crystal, case, method, remark, shortest nonbonded distance from adsorbate Zn to surface Cl [Å]
ZnEt2 adsorbed on β-Si3N4(0001) with 6.0 Cl and 6.0 NH per nm², "molecular adsorption, coverage 0.67 nm⁻²", r²SCAN+rVV10, "at best metastable, as a reacted form is lower in r2SCAN+rVV10", 3.24